formula, space group, functional, result
Ni3V5Te8, Pm, r2SCAN+rVV10, ΔEf -0.38 eV/atom
Ga8Si, Imma, r2SCAN meta-GGA, calculated VBM–CBM gap 0.00 eV